First-principles data

DFT (PBEsol) gives Ba2PdAuP2 (P-6m2) (remark: doubtful: the average over energy may be far from the value at the Fermi level itself, and can even change the other way) a D(E) averaged from about 0.2 eV below to about 0.2 eV above E_F of 0.216 states/eV per atom.

rVV10 predicts that monoclinic In2Sb2SeSTe4 (P2/m) has a V/N of 30.6 Å^3/atom.

DFT (r2SCAN) gives monoclinic CsKAuP (P21/m) (at 2 GPa) a V/N of 29.4 Å^3/atom.

hybrid DFT (HSE06) gives wolframite InTaO4 (P2/c) a computed minimum direct band gap of 5.506 eV.

PET-OMAD-S (machine-learned potential) gives rhombohedral Sn5SSe2Te2 (R3m) an enthalpy of formation of -0.38 eV/atom.

vdW-DF3-opt2 gives tetragonal LaMo2Ge2C (P4/mmm) a D(E) averaged from about 0.2 eV below to about 0.2 eV above E_F of 0.531 states/eV per atom.

DFT (PBEsol) gives orthorhombic Hf2ZrTiSi2 (Fmm2) an enthalpy of formation of -0.76 eV/atom.

r²SCAN-L predicts that hexagonal MoAs (P63/mmc) has a D(E) averaged from about 0.2 eV below to about 0.2 eV above E_F of 0.513 states/eV per atom.